Computed values

1. CdBeSSe (P3m1, no. 156): DFT-PBEsol lowest optical-branch frequency at the BZ center (negative for an imaginary mode) 72.20 cm⁻¹